First-principles data

Task: estimate the LDA result for a neutral F interstitial in HfTiSi2O8 in Cmmm (24-atom cell, from the pure elements) (remark: doubtful: it includes the strain energy of another functional's geometry).
Answer: E_f 0.49 eV